Simulation summary

Compound; Case; Theory; Remark; TS energy shift, covered minus clean surface, gas-referenced [eV]
the reaction Ru(CH2CHCHCH2)(PhEt)* → Ru(CH2CHCHCH)(PhEt)* + H* on Ru(10-15) precovered with 1.2 PhEt per nm²; 1.69 nm² cell, PhEt: ethylbenzene; RPBE//rev-vdW-DF2; it binds differently on the clean surface; -0.36
RhF₆* dissociation to RhF₅* + F* on B/Rh(111) with 23.8 B atoms/nm²; surface cell area 1.01 nm²; RPBE//rev-vdW-DF2; "the layer has a lower arrangement that the search missed; the surface itself rearranges; counts from the reactant's rearranged layer; it binds differently on the clean surface; the top lies below the separated reactants or products"; -4.32